Computed values

We ran r2SCAN+rVV10 on Fr4HgAs2 [R-3m] and found that its E(VB) − E(VB−1) is 0.32 eV.
When CaAu7In2Si2 [C2/m] is calculated with DFT-r2SCAN, the color coordinate L* is 83, the CIELAB a* is 1, the CIE 1976 b* coordinate is 4 and the CIE 1976 a,b chroma is 4.
When C9H10N2O4S [No. 4] is calculated with r2SCAN+rVV10, the average QTAIM charge of C is 0.51 e, the average QTAIM charge of H is 0.25 e, the average QTAIM charge of O is -1.17 e, the average QTAIM charge of N is -1.32 e and the average QTAIM charge of S is 0.27 e.
We ran r2SCAN+U on Li4MnRhO6 [C2] and found that its theoretical minimum direct energy gap is 0.25 eV.
When Sc2Hf5Zr5 [No. 12] is calculated with DFT-r2SCAN, the absorption cross section per particle volume (C_abs/V) for a small sphere immersed in water, 400 to 700 nm is 18 μm²/μm³ and the absorption cross section per particle volume (C_abs/V) for a small sphere immersed in water, 700 to 1350 nm is 4.9 μm²/μm³.
We ran r2SCAN+U on CuFeAu2O6 [C2/c] and found that its E_hull is 129 meV/atom, its D_calc is 8.72 g/cm3 and its spin-orbit-corrected formation energy per atom is -0.605 eV atom⁻¹.
When La3ZnAl3Ge2 [No. 189] is calculated with DFT-r2SCAN, the average interband ε₂ between 800 and 2500 nm is 33.
We ran DFT-r2SCAN on IrPt2Sn4 [No. 166] and found that its mean atomic volume is 21.0 Å^3/atom.
When V3Se2S4 [No. 156] is calculated with r2SCAN+rVV10, the D_calc is 4.23 g/cm3.
We ran r2SCAN+U+rVV10 on RbZnMnCl5 [No. 15] and found that its average Bader volume of Rb is 27.2 Å³, its average Bader volume of Zn is 12.6 Å³, its average Bader volume of Mn is 11.6 Å³ and its average Bader volume of Cl is 31.8 Å³.
We ran r2SCAN+U shifted to the HSE06 gap on K3MoO4 [No. 31] and found that its n(0) is 1.72, its ε_∞ is 2.96, its real refractive index (589 nm) is 1.80, its optical anisotropy Δn in the long-wavelength limit is 0.022, its birefringence Δn at 589 nm is 0.020 and its energy at which direct absorption first reaches 1 per micrometre is 2.20 eV.
When Sc2NS [No. 194] is calculated with DFT-r2SCAN, the g(E_F) is 0.42 per eV per atom.
When NdPdSn [No. 189] is calculated with DFT-r2SCAN, the absorption cross section per particle volume (C_abs/V) for a small sphere immersed in water, 400 to 700 nm is 12 μm²/μm³ and the absorption cross section per particle volume (C_abs/V) for a small sphere immersed in water, 700 to 1350 nm is 3.7 μm²/μm³.
We ran DFT-r2SCAN on CsHP2O6 [No. 2] and found that its average QTAIM charge of Cs is 0.93 e, its average QTAIM charge of H is 0.68 e, its average QTAIM charge of P is 3.86 e and its average QTAIM charge of O is -1.55 e.
When ScPdCuGa [No. 216] is calculated with DFT-r2SCAN, the Sc 3d projected DOS at the Fermi level (states/eV per Sc atom) is 0.80, the Pd 4d projected DOS at the Fermi level (states/eV per Pd atom) is 0.25, the Cu 3d projected DOS at the Fermi level (states/eV per Cu atom) is 0.15, the Ga 4s projected DOS at the Fermi level (states/eV per Ga atom) is 0.033 and the Ga 4p projected DOS at the Fermi level (states/eV per Ga atom) is 0.50.
When TlAg2HgF8 [F222] is calculated with DFT-r2SCAN, the largest local spin moment inside an integration sphere is 0.53 Bohr magnetons.